Simulation summary

With rVV10, we obtain for monoclinic ordered HfS<sub>1.5</sub>Te<sub>0.5</sub> (Pm) a bulk modulus of 32 GPa.

With PBEsol, we obtain for orthorhombic CdGePAs (I2<sub>1</sub>2<sub>1</sub>2<sub>1</sub>) a θ<sub>D</sub> from the mean sound velocity of 292.1 K.

Calculations on Sr3CaSO3 (Amm2) with MS-PBEl (remark: doubtful: the cell and its end members may not have kept one structure) yield a ΔE<sub>mix</sub> vs. Cmmm Sr<sub>3</sub>CaO<sub>4</sub> and Cmmm Sr<sub>3</sub>CaS<sub>4</sub> of 117.0 meV per atom.

With HLE17, we obtain for rhombohedral YSc<sub>2</sub>AlN<sub>4</sub> (yttrium scandium aluminum nitride) (R-3m) a computed E<sub>gap</sub> of 0.69 eV.